Computed values

1. AlBO3 in P21/c, interstitial H: r2SCAN binding energy Eb of one inserted H atom -3.67 eV, change in cell volume induced by one extra hydrogen atom 3.0 Å^3, change in the cell's net magnetic moment due to a single hydrogen interstitial 1 Bohr magnetons
2. tetragonal Pt2Si2Th in P4/nmm, No. 129, interstitial H: r2SCAN binding energy Eb of one inserted H atom -0.41 eV, change in cell volume induced by one extra hydrogen atom 3.1 Å^3, change in the cell's net magnetic moment due to a single hydrogen interstitial 0.00 Bohr magnetons
3. cubic InLaNi4 in F-43m, No. 216, interstitial H: r2SCAN binding energy Eb of one inserted H atom 0.43 eV, change in cell volume induced by one extra hydrogen atom 4.3 Å^3, change in the cell's net magnetic moment due to a single hydrogen interstitial 0.00 Bohr magnetons
4. tetragonal Al8Co7 in P4/m, No. 83, interstitial H: BEEF-vdW binding energy Eb of one inserted H atom -0.74 eV, change in cell volume induced by one extra hydrogen atom 3.3 Å^3, change in the cell's net magnetic moment due to a single hydrogen interstitial 0.00 Bohr magnetons